Calculations on an O atom (bonded to 1 In, 1 Ga and 1 Zn; to 1 In, 1 Ga and 2 Zn without the defect; 2.77 Å from the defect) at interstitial H (charge +1; as a hydroxyl; nearest metals Zn at 2.3 Å, Zn at 2.6 Å, Zn at 2.6 Å, Zn at 2.7 Å and Ga at 2.8 Å) in amorphous-phase InGaZnO₄ with HSE06 on r2SCAN geometries (remark: such values missed their lab check; a learned potential made the glass) yield a C_Q(¹⁷O) of 4.10 MHz.